At the DFT (r2SCAN) level, a defect pair of Mg incorporated on the Hf sublattice and Ta incorporated on the Hf sublattice (MgHf–TaHf) in monoclinic HfO$_{2}$ (defect charge of -1) (remark: such values missed their lab check) shows an initial-state O 1s binding-energy shift from the perfect crystal (one atom 3.1 Å from the defect's centre, the lower in value of 2 sorts there) of -0.61 eV, an initial-state O 1s binding-energy shift from the perfect crystal (one atom 3.1 Å from the defect's centre, the higher in value of 2 sorts there) of -0.05 eV, an initial-state O 1s binding-energy shift from the perfect crystal (one atom 3.3 Å from the defect's centre) of 0.01 eV, an initial-state O 1s binding-energy shift from the perfect crystal (one atom 3.4 Å from the defect's centre) of -0.67 eV, an initial-state O 1s binding-energy shift from the perfect crystal (one atom 3.8 Å from the defect's centre) of 0.01 eV and an initial-state O 1s binding-energy shift from the perfect crystal (one atom 4.0 Å from the defect's centre) of -0.73 eV.